DFT results

Si:B (Fd-3m, [B] = 2.3×10²⁰ cm⁻³, 0.463% of Si sites), periodic dopants in the neutral charge state, lattice vectors of the r2SCAN-relaxed undoped host / r²SCAN / direction-averaged linear strain of the lattice at zero stress -0.139 % / lattice strain Δa/a_0 normalised by the number of dopant atoms per unit volume -6.04 Å3
organosilicate glass (SiCOH) with CH2 as a quarter of its bridges (modelled as Si32C16O48H32), one Ar atom, at one cell's bottleneck, in a ring of 8 Si, 2 C and 6 O atoms, centred 1.72 Å from the nearest atom of the undisturbed glass, closest contact Ar to H 2.66 Å / transition-state theory on r²SCAN+rVV10 (remark: not checked against measurements; the glass is a bond-switching model; uncertain by an order of magnitude or more; a real film may be far more permeable) / common logarithm of that cell's permeation coefficient in mol/(m s Pa) for a dilute gas at 200 °C -20.5 / common logarithm of that cell's permeation coefficient in mol/(m s Pa) for a dilute gas at 400 °C -18.4